| crystal | space group | system | method | remark | substitutional energy [eV] |
|---|---|---|---|---|---|
| Sn3PO4F3 | P1 | S at the O position (S_{O}) (1-fold site), 1-in-12 replacement | LDA | doubtful: it includes the strain energy of another functional's geometry | 3.47 |
| CuAu-ordered CuInS2 | - | P at the In position (P_{In}), 1-in-8 replacement | r2SCAN+rVV10 | - | 3.16 |
| Ag2Al2STe3 | C2 | Sb substituting for S, 1 in 6 | HSE06 | - | 2.30 |
| ZnGa2S4 | P-42m | P at the S position (P_{S}), 1-in-16 replacement | r²SCAN | - | 2.02 |
| TaNb4VC3 | P3m1 | O at the C position (O_{C}) (next to 3 Nb and 3 V), 1-in-12 replacement | BEEF-vdW | - | -2.18 |
| SrHfO3 | Cmcm | In substituting for Sr (4-fold site), 1 in 8 | r2SCAN+D3(BJ) | doubtful: it includes the strain energy of another functional's geometry | 5.54 |
| InAl6Sb7 | R3m | Ga at the In position (Ga_{In}), 1-in-4 replacement | LDA | doubtful: it includes the strain energy of another functional's geometry | -0.18 |
| Ti3Pd5 | P4/mmm | Pb at the Ti position (Pb_{Ti}) (next to 10 Pd and 4 Ti), 1-in-12 replacement | r²SCAN | - | 1.58 |
| Mo4Co4GeSi3 | C2 | Al at the Si position (Al_{Si}) (site 1 of 2), 1-in-9 replacement | HSE06 | - | 0.25 |
| alpha-AgAlO2 | - | H at the O position (H_{O}), 1-in-14 replacement | vdW-DF2 | doubtful: it includes the strain energy of another functional's geometry | 4.61 |
| Hf3NbS8 | P-3m1 | As substituting for S (site 3 of 4), 1 in 24 | vdW-DF3-opt2 | doubtful: it includes the strain energy of another functional's geometry | 2.94 |
| SrZn5 | P6/mmm | Cu at the Zn position (Cu_{Zn}) (6-fold site), 1-in-30 replacement | HSE06 | - | 0.14 |
| In3Al3P5As | P1 | Si at the In position (Si_{In}) (site 2 of 3), 1-in-6 replacement | LDA | doubtful: it includes the strain energy of another functional's geometry | 0.93 |
| RbKHgTe | F-43m | Sr at the K position (Sr_{K}), 1-in-8 replacement | PET-OMat-S (machine-learned potential) | - | -0.47 |
| Sc7Cl12 | R-3 | In at the Sc position (In_{Sc}) (6-fold site), 1-in-14 replacement | SevenNet-0 (machine-learned potential) | - | 1.73 |
| SnSi2Ge3 | Pmm2 | Al at the Sn position (Al_{Sn}) (site 2 of 2), 1-in-8 replacement | r²SCAN | - | -0.05 |